First-principles data

Calculations on Si(nPr)Cl3 adsorbed on hydroxylated monoclinic HfO2(-111), with 2.3 terminal OH and 2.3 bridging OH per nm² (coverage 0.76 per nm², reacted: split into SiC3H7Cl2 (on Hf and O) and Cl (on Hf), 1 Si-Cl bond opened) with r²SCAN+rVV10 (remark: not checked against measurements; other products may be lower) yield a reactive adsorption energy from the gas (negative if exothermic) of -2.57 eV.
With r²SCAN+rVV10, we obtain for the CF3 adsorption complex on OH-covered amorphous SiO2, with 4.1 OH groups/nm² (coverage 0.69 per nm², reacted: split into CF2 (on O) and F (on Si), 1 C-F bond opened) (remark: this method missed its lab check; one small patch, and a learned potential made the glass; the surface is metastable, as it has a lower form; other products may be lower) a reactive adsorption energy from the gas (negative if exothermic) of -1.47 eV.
Calculations on dimethylaluminum chloride (DMAC) adsorbed on F-terminated Si(111) with one F per outermost Si atom (coverage 0.87 per nm², reacted: AlC2H6FCl (with F from the surface, on Si)) with HSE06-D3//r²SCAN+rVV10 (remark: not checked against measurements; an idealized termination; counts from the monomer, though the vapour can be largely dimers; other products may be lower) yield a reactive adsorption energy from the gas (negative if exothermic) of -0.73 eV.
Calculations on CO2 adsorbed on bare W(110) (coverage 0.88 per nm², reacted: split into CO (on W) and O (on W), 1 C-O bond opened) with vdW-DF2 (remark: the same calculation in r2SCAN+rVV10 missed its lab check; other products may be lower) yield a reactive adsorption energy from the gas (negative if exothermic) of -2.60 eV.